Computed values

Crystal & Space group & Functional & K$_{0}$ [GPa] \\
\hline
Li$_{7}$W$_{5}$O$_{16}$ & P$\bar{1}$, triclinic & r²SCAN+U & 76 \\
Na3YSi2O7 & P63 & r²SCAN & 76 \\
Mo$_{3}$Si$_{4}$ & I4/mmm, tetragonal & GGA-PBEsol & 229 \\
Mn$_{5}$Pd & Cmmm, orthorhombic & r²SCAN & 91 \\
Mn$_{3}$CrSe$_{6}$ & R$\bar{3}$, rhombohedral & r²SCAN & 51 \\
Mg$_{2}$HgCdSe$_{4}$ & P$\bar{4}$m2, tetragonal & r²SCAN+rVV10 & 52 \\
Bi$_{2}$Mg$_{4}$O$_{9}$ & P$\bar{3}$c1, trigonal & r²SCAN+rVV10 & 144 \\
Ta$_{3}$Ga & P4$_{2}$/n, tetragonal & r²SCAN & 198 \\
FeSn$_{3}$Ge$_{8}$Te$_{12}$ & P1, triclinic & r²SCAN+rVV10 & 32 \\
Ti$_{4}$N$_{5}$ & C2/m, monoclinic & r²SCAN & 246 \\
LiBa$_{4}$Sb$_{3}$O$_{12}$ & Im$\bar{3}$m, cubic & r²SCAN & 119 \\
Sr$_{24}$ZnIr$_{7}$O$_{48}$ & P$\bar{1}$, triclinic & r²SCAN & 100 \\
Zr$_{4}$Rh$_{2}$N & Fd$\bar{3}$m, cubic & GGA-PBEsol & 181 \\
Sc$_{17}$TiB$_{36}$ & R$\bar{3}$m, rhombohedral & r²SCAN & 199 \\
Y$_{3}$Co$_{4}$B$_{4}$N$_{3}$ & I4/mmm, tetragonal & r²SCAN & 215 \\
Co2NdB2 & I4/mmm, No. 139 & r²SCAN & 151 \\